First-principles data

CsKCl2 (R-3m), at 4 GPa
functional: GW (G₀W₀@PBEsol)
calculated band gap: 8.01 eV

AgF$_{6}$Si (P$\bar{1}$)
functional: PBE+D3(BJ)
density of states within about 0.2 eV of the Fermi level: 0.668 states/eV per atom